Computed values

α-cristobalite SiO2(101) with 2.4 OSiMe3 and 2.4 OH per nm², C atom (in a molecule with no bond to the surface; bonded to 2 H and 2 C; one of 2 alike) of intact adsorbed BuOH, coverage 0.61 per nm²
functional: HSE06 ΔSCF on r2SCAN+rVV10 geometries
remark: its lab check passed, but had no case like this; one of several forms of this termination
core-level C 1s binding energy (from the vacuum level of the adsorbate-free surface, calibrated to one measured line): 289.43 eV

IrCl(CO)3* → IrCl(CO)2* + CO* on CH3-precovered Ir(111) (5.8 CH3/nm²), cell cross-section 1.03 nm^2
functional: harmonic transition-state theory on optB88-vdW//rev-vdW-DF2
remark: the same calculation in rev-vdW-DF2 missed its lab check on clean surfaces' barriers; an adsorbed state may be short-lived; the saddle has no imaginary mode on a rigid slab; the layer rearranges into a higher form than its reference, and a lower one may exist; may be too fast, as any rise to the separated fragments isn't counted
log10 of the forward rate constant in s⁻¹ (200 °C): 9.3
log10 of the forward rate constant in s⁻¹ (300 °C): 10.0
log10 of the forward rate constant in s⁻¹ (400 °C): 10.4

Ti3SiC2 (titanium silicon carbide) in #194, Y replacing Ti, energetically preferred site among the inequivalent ones
functional: DFT-r2SCAN
Bader charge of Y: 1.64 e
magnetic moment of Y: 0 μB
relaxation volume: 12.4 Å³
shortest Y-C distance: 2.36 Å
shortest Y-Si distance: 2.85 Å

amorphous multicomponent oxide with In, Ga and Zn cations in a mole ratio of 4:1:1, Zn atom (bonded to 4 O; 2.43 Å from the defect) at interstitial H (charge -1; as a hydroxyl; nearest metals Zn at 2.4 Å, In at 2.6 Å, In at 2.7 Å, In at 3.0 Å and In at 3.3 Å)
functional: HSE06 on r2SCAN geometries
remark: such values missed their lab check; a learned potential made the glass; metals trap two of the electrons, and in HSE06 such forms are almost never as stable as charge +1; includes a lasting rearrangement of the glass
quadrupole coupling C_Q of ⁶⁷Zn: 24.2 MHz